Calculated properties

formula  space group  functional  remark  result
La6AlCrO2  Fm-3m  r2SCAN meta-GGA  doubtful: two programs disagree under PBEsol  density 6.067 g/cm³; mean distance to the nearest neighbour 2.737 Å; lattice constant a 10.11 Å; mean distance from Al to its 12 nearest neighbours 3.575 Å; mean distance from Cr to its 12 nearest neighbours 3.575 Å
Al2B4SbPAs4  Cm  DFT (PBEsol)  -  density 4.566 g/cm³; mean distance to the nearest neighbour 2.115 Å; lattice constant a 6.287 Å; lattice constant b 10.85 Å; lattice constant c 6.283 Å; β of the conventional cell 111.1 °
Hf5ZrO2  C2  r2SCAN meta-GGA  -  density 12.29 g/cm³; mean distance to the nearest neighbour 2.236 Å; lattice constant a 9.679 Å; lattice constant b 5.560 Å; lattice constant c 6.024 Å; β of the conventional cell 122.1 °
Sr2Ca2SiGe  Imma  r2SCAN meta-GGA  -  density 3.126 g/cm³; mean distance to the nearest neighbour 3.070 Å; lattice constant a 6.992 Å; lattice constant b 6.992 Å; lattice constant c 15.48 Å; mean distance from Ge to its 5 nearest neighbours 3.060 Å
MgYCo3Cu  R3m  r2SCAN meta-GGA  -  density 6.683 g/cm³; mean distance to the nearest neighbour 2.595 Å; lattice constant a 4.886 Å; lattice constant c 12.75 Å; mean distance from Cu to its 6 nearest neighbours 2.550 Å; mean distance from Co to its 6 nearest neighbours 2.479 Å
Ti2TaWCo8Ni4  Fmm2  DFT (PBEsol)  -  density 10.71 g/cm³; mean distance to the nearest neighbour 2.491 Å; lattice constant a 7.108 Å; lattice constant b 7.208 Å; lattice constant c 14.13 Å; mean distance from Ta to its 12 nearest neighbours 2.529 Å
Ga4Al4TeSe3S4  P3m1  HSE06+D3  -  density 3.731 g/cm³; mean distance to the nearest neighbour 2.400 Å; lattice constant a 7.415 Å; lattice constant c 8.221 Å; mean distance from Te to its 3 nearest neighbours 2.601 Å; mean distance from Se to its 3 nearest neighbours 2.439 Å
Zr8PdPt7Sn2Ge2Si4  Cm  HSE06 hybrid DFT  -  density 9.528 g/cm³; mean distance to the nearest neighbour 2.626 Å; lattice constant a 15.11 Å; lattice constant b 8.726 Å; lattice constant c 8.726 Å; β of the conventional cell 125.2 °